Formula; Space group; Case; Method; Remark; m_e* [m_e]
ordered LiBa0.5Sr0.5Sb; P-3m1; -; r2SCAN; -; 0.40
Ge3S2I2; C2/m; -; r2SCAN+rVV10; -; 0.20
Sc4C3; I-43d; -; r2SCAN-L; -; 0.19
ordered In0.5Al0.5P0.25Sb0.25As0.5; Cmm2; -; PBEsol; -; 0.06
FrRuF6; R-3m; -; r2SCAN; doubtful; 5.76
CuSO4; P21/m; -; r2SCAN+D4; not the ground state; 3.81
MgZn2V2O8; C2/m; -; r2SCAN; doubtful; 4.47
YTlSeTe; P-6m2; -; HSEsol; -; 0.39
NaCd2InS4; I-42m; -; r2SCAN; -; 0.21
Au3Al3SeS5; Cm; -; r2SCAN; doubtful; 0.32
BaSr3PBr5; Imm2; -; optB88-vdW; -; 0.45
FeOsIn6; Pmn21; -; TM; doubtful: the gap is so narrow that the bands may be inverted; 0.73
InAlSe2; Pnma; -; rev-vdW-DF2; -; 0.29
SrPb2TeSe2; Imm2; -; mTASK; -; 0.22
2H-SnS2; P-3m1; sheet, 5 layers; rev-vdW-DF2; -; 0.39
ordered In0.2Al0.8P; I-4; -; r2SCAN+D3(BJ)-ATM; doubtful; 0.33
RbAuS2; P4/mbm; -; r2SCAN; -; 0.66
Mg2CdS2Se; Cmc21; -; PBEsol; -; 0.21
ordered Cd0.8Mg0.2Se0.1S0.1Te0.8; P1; -; PBEsol; -; 0.08
GeBi2S4; R-3m; -; r2SCAN; -; 0.24
RaBe2P2; I4/mmm; -; BEEF-vdW; -; 0.49
KBaSb; F-43m; -; LDA; -; 0.22
SrMg3SnN4; Cm; -; r2SCAN; -; 0.21
PoHgSe2; C2/m; nanosheet, 2-layer-thick film; MGGAC; -; 0.41